DFT results

Pd2MnIn (space group Fm-3m), (331) surface by DFT-r2SCAN => surface energy 1.32 J/m2
Al₆ZnSiP₈ (space group P3m1) by DFT-r2SCAN => density 2.58 g/cm³, energy above competing phases 44 meV/atom, cohesive energy 4.04 eV/atom
CuLuO₂ (space group R3̄m) by DFT-HSE06 => net moment 0.00 μB/atom
Mo5O2S8 (space group Cmcm) by DFT-r2SCAN => energy of formation -1.17 eV/atom
Cu₄HfLi(110) surface (space group F4̄3m) by DFT-r2SCAN => surface energy 1.77 J/m2
FrCu7 (space group C2/m) by r2SCAN+rVV10 => density 5.97 g/cm³, energy above competing phases 116 meV/atom, states at Fermi level 0.41 per eV per atom
Cd₂PbLi₆O₆ (space group R3̄) by DFT-r2SCAN => density 5.84 g/cm³, energy above competing phases 71 meV/atom, cohesive energy 3.72 eV/atom
Lu6Zr21C26 (space group R-3m) by DFT-r2SCAN => density 7.54 g/cm³, energy above competing phases 55 meV/atom, cohesive energy 7.32 eV/atom, states at Fermi level 0.25 per eV per atom
Co₃Ti₂Si(213̄0) surface (space group P6₃/mmc) by DFT-r2SCAN => work function 4.14 eV
Nb₂IrLi₁₅O₁₅ (space group C2/m) by DFT-r2SCAN => density 3.80 g/cm³, cohesive energy 4.82 eV/atom
Sn₁₂Ge₁₁TeO₄₈ (space group Cmmm) by B3LYP => volume 11.1 Å³/atom
CdCa₄O₅ (space group R3̄m) by r2SCAN+rVV10 => density 4.35 g/cm³, energy above competing phases 4 meV/atom, cohesive energy 5.34 eV/atom
MoNb₂TiC₄(001) surface (space group P2₁/m) by the study of adsorption in HSE06+D4 (starting from r2SCAN's structures) => adsorption energy of H by HSE06+D4 0.22 eV
Mg2Mo3O8 (space group P63mc) by r2SCAN+U+rVV10 => calculated least direct gap 2.49 eV
TlBO₃ (space group Pnma) by r2SCAN+rVV10 => volume 10.7 Å³/atom
Al₃Nd₇LiNaO₁₆ (space group Cm) by DFT-r2SCAN => density 6.75 g/cm³, energy above competing phases 29 meV/atom